Computed values

Calculations on Bi4 Se1 Te5 (space group P2/m) with HSE06+D3 (remark: doubtful) yield an extinction coefficient at 589 nm of 2.442.
Calculations on Al1 Ga3 In2 Se1 Te5 (space group Cm) with rev-vdW-DF2 yield a volume of 31.5 Å³/atom.